Simulation summary

Within r2SCAN, InZr2N in P63/mmc is found to have a density of 7.39 g/cm³, a decomposition energy ΔEd (compound minus competing phases) of -18 meV atom⁻¹, a cohesive energy per atom of 5.86 eV per atom and a total DOS at the Fermi energy of 0.40 per eV per atom. As measured, InZr2N (P63/mmc) has a density of 7.53 g/cm³ (theoretical density from lattice parameters).
CuLaO2 in P63/mmc was studied in PBEsol, where its density equals 5.51 g/cm³ and its decomposition energy ΔEd (compound minus competing phases) equals 33 meV atom⁻¹.
Within vdW-DF3-opt2, WTaS in P4/nmm is found to have a density of 13.45 g/cm³, a decomposition energy ΔEd (compound minus competing phases) of 211 meV atom⁻¹ and a total DOS at the Fermi energy of 0.68 per eV per atom.
HfBeTe in P63/mmc was studied in r2SCAN+rVV10, where its density equals 8.34 g/cm³, its cohesive energy per atom equals 4.85 eV per atom and its total DOS at the Fermi energy equals 0.353 per eV per atom.
Ba4Sb2O in P4/nmm was studied in r2SCAN, where its density equals 5.24 g/cm³, its decomposition energy ΔEd (compound minus competing phases) equals -37 meV atom⁻¹ and its cohesive energy per atom equals 4.08 eV per atom.
Ga8Pd3Y3 in Immm was studied in r2SCAN, where its density equals 7.53 g/cm³, its decomposition energy ΔEd (compound minus competing phases) equals -1 meV atom⁻¹, its cohesive energy per atom equals 4.16 eV per atom and its total DOS at the Fermi energy equals 0.37 per eV per atom.
Within r2SCAN+U, Zn15Ni13Al2O32H2 in Cm is found to have a density of 6.39 g/cm³ and a decomposition energy ΔEd (compound minus competing phases) of 99 meV atom⁻¹.
Within r2SCAN, La11Cr4ThN20 in P4 is found to have a density of 7.01 g/cm³, a decomposition energy ΔEd (compound minus competing phases) of 9 meV atom⁻¹, a cohesive energy per atom of 5.83 eV per atom and a total DOS at the Fermi energy of 0.21 per eV per atom.
CuPt3Li in P3m1 was studied in r2SCAN, where its density equals 15.53 g/cm³, its decomposition energy ΔEd (compound minus competing phases) equals 82 meV atom⁻¹, its cohesive energy per atom equals 4.82 eV per atom and its total DOS at the Fermi energy equals 0.45 per eV per atom.
AuEr2 in Pnma was studied in r2SCAN, where its density equals 11.74 g/cm³, its decomposition energy ΔEd (compound minus competing phases) equals -57 meV atom⁻¹ and its total DOS at the Fermi energy equals 0.79 per eV per atom.
V2PdO6 in Pbam (nonmagnetic calculation) was studied in r2SCAN+U+rVV10, where its density equals 4.34 g/cm³.
Within PBEsol, Mo6NbSe8 in P1 is found to have a density of 7.18 g/cm³ and a total DOS at the Fermi energy of 0.43 per eV per atom.
Sc7IrMo8O32 in C2/m was studied in HSE06, where its density equals 5.46 g/cm³ and its decomposition energy ΔEd (compound minus competing phases) equals 141 meV atom⁻¹.
AlBe8Cu3 in R3m was studied in r2SCAN, where its density equals 4.39 g/cm³, its decomposition energy ΔEd (compound minus competing phases) equals -12 meV atom⁻¹, its cohesive energy per atom equals 3.94 eV per atom and its total DOS at the Fermi energy equals 0.14 per eV per atom.
Within r2SCAN+rVV10, Ba4Li3CsAs3 in P3m1 is found to have a density of 3.86 g/cm³, a decomposition energy ΔEd (compound minus competing phases) of 23 meV atom⁻¹, a cohesive energy per atom of 3.11 eV per atom and a total DOS at the Fermi energy of 0.20 per eV per atom.
SnGa2MgN4 in I-4 was studied in r2SCAN, where its density equals 5.59 g/cm³, its decomposition energy ΔEd (compound minus competing phases) equals 34 meV atom⁻¹ and its cohesive energy per atom equals 4.27 eV per atom.
Within r2SCAN, Pd2SiSb in P21/m is found to have a density of 8.40 g/cm³, a decomposition energy ΔEd (compound minus competing phases) of 109 meV atom⁻¹, a cohesive energy per atom of 4.25 eV per atom and a total DOS at the Fermi energy of 0.37 per eV per atom.
Within r2SCAN, clinopyroxene MgCaGe2O6 is found to have a density of 4.28 g/cm³, a decomposition energy ΔEd (compound minus competing phases) of -18 meV atom⁻¹ and a cohesive energy per atom of 5.32 eV per atom.
Ir2Ga2Ge in P-3m1 was studied in r2SCAN, where its density equals 12.52 g/cm³, its cohesive energy per atom equals 5.09 eV per atom and its total DOS at the Fermi energy equals 0.411 per eV per atom.
In2Hf7Y2Ca3Te5 in I4/mmm was studied in PBEsol, where its density equals 8.36 g/cm³, its decomposition energy ΔEd (compound minus competing phases) equals 34 meV atom⁻¹ and its total DOS at the Fermi energy equals 0.47 per eV per atom.
Al5Si in Cmmm was studied in r2SCAN, where its density equals 2.91 g/cm³, its decomposition energy ΔEd (compound minus competing phases) equals 96 meV atom⁻¹, its cohesive energy per atom equals 3.68 eV per atom and its total DOS at the Fermi energy equals 0.36 per eV per atom.
ZrAsP in Pnma was studied in r2SCAN, where its density equals 6.01 g/cm³, its cohesive energy per atom equals 4.97 eV per atom and its total DOS at the Fermi energy equals 0.104 per eV per atom.
WBe3N4 in Pnma was studied in r2SCAN, where its density equals 6.03 g/cm³, its decomposition energy ΔEd (compound minus competing phases) equals 10 meV atom⁻¹ and its cohesive energy per atom equals 5.78 eV per atom.
Within r2SCAN+rVV10, Sc3SbTe3 in Pm-3m is found to have a density of 5.41 g/cm³, a decomposition energy ΔEd (compound minus competing phases) of 107 meV atom⁻¹, a cohesive energy per atom of 4.52 eV per atom and a total DOS at the Fermi energy of 0.21 per eV per atom.